Computed values

PaMn2GaSn in I4mm; r2SCAN meta-GGA; mass density: 8.74 g/cc; E_coh per atom: 3.99 eV per atom; DOS at the Fermi level: 0.635 per eV per atom
tetragonal Zn₄SbAsI₂ in I4̄; HSE06 hybrid DFT; calculated E_gap: 2.00 eV
K2SnSi3O9 in R3; an optimally tuned hybrid (PBE-based); optimally tuned αSR: 33.3 %; spread of the Wannier function used for tuning: 0.88 Å²
tetragonal YCuAlP in P4̄m2; r2SCAN+rVV10; average volume per atom: 18.3 Å^3/atom
monoclinic K₂Mg₂TeO₆ in C2/m; r2SCAN meta-GGA; heat of formation: -2.10 eV per atom
Li2FeF4 in Cmmm; r2SCAN+U; mass density: 2.38 g/cc; formation energy with respect to competing phases: 213 meV atom⁻¹
K2ScIO6 in Fm-3m; diffusion Monte Carlo on cohesion (with LDA's fixed nodes, against r2SCAN); DMC correction to the cohesive energy: -0.03 eV per atom
Cu3WSe5 in P-3; r2SCAN+rVV10; average volume per atom: 20.6 Å^3/atom
FePd2ZnP in P4/nmm; r2SCAN meta-GGA; calculated E_gap: 0.00 eV
tetragonal GeSeS₃ in I4̄2m; r2SCAN+rVV10; average volume per atom: 27.2 Å^3/atom
orthorhombic Zn₂Sc₂O₅ in Pca2₁; r2SCAN meta-GGA; heat of formation: -2.82 eV per atom
monoclinic ScOsO₄ in P2₁/c; HSE06 hybrid DFT; calculated Eg (direct): 2.21 eV
rhombohedral NaAgSc₂Se₄ in R3̄m, (0001) face; r2SCAN meta-GGA; surface energy per unit area: 0.42 J/m²
Mn2Nb5O4 in I4/mmm, (100) surface, no spin; r2SCAN meta-GGA; surface energy per unit area: 2.03 J/m²
triclinic Mn₂Al₂O₇ in P1̄; HSE06 hybrid DFT; calculated E_gap: 2.94 eV
tetragonal Mo₃Fe₂ in P4/m; r2SCAN meta-GGA; net magnetic moment μ: 0.00 μ_B/atom